Simulation summary

[r²SCAN] Mo in the symmetric tilt Σ3(112)/[1-10] GB of fcc Cu, substituting for Cu on the boundary plane, one solute atom per 0.63 nm² (remark: this method missed its lab check): ΔE_seg (bulk Cu substitutional reference, negative = exothermic segregation) = 0.03 eV